According to r2SCAN, Li2CuInAs2 (R3m) (at 10 GPa) has an electronic density of states near the Fermi level (within about 0.2 eV) of 0.016 states/eV per atom.